First-principles data

Compound	Symmetry	System	Method	Result
C21H12OS2	P2/c, no. 13	-	r2SCAN+rVV10 shifted to the HSE06 gap	direct absorption at 589 nm 7.2 per μm
La3Ag9Au2	Immm, no. 71	-	r2SCAN	field gradient Vzz (Au) 16.5 ×10²¹ V/m²; field gradient's asymmetry (Au) 0.02; quadrupole coupling size (Au) 219 MHz; highest NQR line (Au) 109 MHz
CrNiRh	Imm2	-	r2SCAN+SOC	magnetic anisotropy constant 0.20 MJ/m³; magnetic anisotropy energy 0.046 meV per magnetic atom
Ac6SbO12	R-3	-	r2SCAN	spin wave stiffness 764 meV Å²; exchange stiffness 0.89 pJ/m
Pt7SnSi2	I4/mmm	-	r2SCAN	field gradient Vzz (Si) 0.12 ×10²¹ V/m²
monolayer ZrS3 on 1T-TaSe2	-	-	r2SCAN+rVV10	change of vacuum level on adding the sheet 0.005 eV
open-framework silicon (Si24)	-	substitutional C atom, Wyckoff site 8f, x = 0, y = 0.03, z = 0.09, optimal growth conditions for forming this defect	r2SCAN with HSE06 band edges	formation energy with Fermi level at valence band top (charge 0) 2.17 eV; formation energy with Fermi level at valence band top (charge -1) 3.61 eV
Ba2AuGe	Cmcm, no. 63	-	r2SCAN	field gradient Vzz (Au) 9.67 ×10²¹ V/m²; field gradient's asymmetry (Au) 0.36; quadrupole coupling size (Au) 128 MHz; highest NQR line (Au) 65.4 MHz